Calculated properties

compound & symmetry & system & theory & remark & result \\
\hline
beta-Ga2O3 & C2/m & Al on Ga's site next to interstitial Ga, charge +3, on the Ga site with 4 O at 1.84 to 1.87 Å, atom: Ga with 4 O at 1.75 to 1.92 Å and 1 Ga at 2.61 Å, part of the defect & r2SCAN meta-GGA & - & ground-state Bader charge of Ga 1.86 e \\
one Ga atom on free-standing monolayer GaS with one S vacancy in the upper face & - & where it lands from above & r2SCAN+rVV10 & - & electrons lost by Ga according to Bader charge analysis 0.32 e; Ga magnetic moment (Hirshfeld) 0.24 Bohr magnetons; total magnetic moment 1 Bohr magnetons; shortest Ga-Ga separation 2.82 Å \\
wurtzite gallium(III) nitride & P6₃mc & P dopant on a N site neighboring a F interstitial, charge +1, atom: Ga with 4 N at 1.89 to 2.42 Å and 1 F at 1.94 Å, 1.9 Å from the defect & r2SCAN meta-GGA & - & ground-state Bader charge of Ga 1.67 e; shift in the QTAIM atomic charge of Ga from its value in the defect-free crystal 0.06 e \\
(0001) face of wurtzite-structure ZnO after hydroxylation, carrying 5.6 OH bridges per nm² & - & Ga atom (in C4H10Ga; bonded to 2 C, and to 2 O of the surface) of the adsorbed product of the step O-H* + GaEt3 → O-GaEt2* + C2H6, surface coverage 0.92 nm⁻² & r2SCAN on r2SCAN+rVV10 geometries & the slab has an unscreened polarization field; the product may have lower forms & Bader charge on Ga in the ground state 1.49 e; Bader charge on Ga in the core-hole state, including the charge of the hole 1.79 e; increase in the adsorbate's Bader electron population with the core hole (an overestimate of the charge transfer) 0.28 \\
amorphous InGaZnO4 with 6.9 OH per nm² & - & surface Ga atom (bonded to 4 O, and to N of the adsorbate; 0.8 Å below the adsorbate-free surface's top heavy atom; one of 2 alike) beside intact adsorbed ZrCp(NMe2)3, coverage 0.86 per nm² & r2SCAN on r2SCAN+rVV10 geometries & one small patch, and a learned potential made the glass; the surface is metastable, as it has a lower form; at best metastable, as a reacted form is lower & Bader charge on Ga in the ground state 1.88 e; Bader charge on Ga in the core-hole state, including the charge of the hole 2.25 e; spread of the Ga 2p3/2 initial-state shifts across like atoms (highest minus lowest) 0.17 eV \\
clean (110) surface of GaAs & - & surface Ga atom (bonded to 3 As, and to Cl of the adsorbate; 0.5 Å below the adsorbate-free surface's top heavy atom) beside intact adsorbed HfCl4, surface coverage 0.74 nm⁻² & r2SCAN on r2SCAN+rVV10 geometries & - & Bader charge on Ga in the ground state 0.76 e; Bader charge on Ga in the core-hole state, including the charge of the hole 0.71 e \\
Ga single atom on freestanding graphene with a V6 hole (one C6 ring removed) edged by 6 substitutional N atoms & - & adatom at its binding site & r2SCAN+rVV10 & - & electrons lost by Ga according to Bader charge analysis 0.76 e; Ga magnetic moment (Hirshfeld) 0.00 Bohr magnetons; total magnetic moment 0 Bohr magnetons; shortest Ga–N distance d_min 2.38 Å \\
CuAu-type In₀.₅Ga₀.₅As & - & Ga vacancy neighboring a H interstitial, In and Ga in alternate (001) planes (the real alloy is mostly random), charge -2, atom: Ga with 4 As at 2.42 to 2.52 Å, 4.1 Å from the defect & r2SCAN meta-GGA & - & ground-state Bader charge of Ga 0.64 e; shift in the QTAIM atomic charge of Ga from its value in the defect-free crystal -0.04 e \\